First-principles data

We ran r²SCAN+rVV10 on C14H13Cl2NO2S (P-1, no. 2) and found that its hole effective mass along [100] is 3.0 m0 and its mh* at 3° from [011] is 22 m0.
We ran r²SCAN on KSrOsO4 (I4mm) and found that its valence-band hole effective mass within the ab plane is 2.0 m0 and its hole mass parallel to the c-axis is 4.2 m0.